Task: estimate the DFT (PBEsol) result for the point defect In_Bi (q = 0) in rhombohedral BiInO3 (bismuth indate) in R32 (30 atoms per supercell).
Answer: average outward displacement of the defect's nearest neighbors -0.140 angstrom and largest host-atom relaxation distance 0.168 angstrom

Q: What does DFT (PBEsol) give for monoclinic intermetallic Na6ZnGa2 in C2/m?
A: The mean nearest-neighbour (NN) distance of sodium for a coordination number of 10 is 3.360 angstrom.

Task: estimate the DFT (PBEsol) result for the (100) facet of orthorhombic ordered Si0.5Ge0.5 in Iba2 (10.2-Å-thick slab passivated with hydrogen).
Answer: surface formation energy with respect to the bulk and H2 molecules 0.239 J/m²

Q: What does PET-OMat-S (machine-learned potential) give for the (0001) facet of ilmenite nickel(II) titanate (film thickness 13.6 Å) (remark: not the ground state)?
A: The surface formation energy is 1.76 J/m².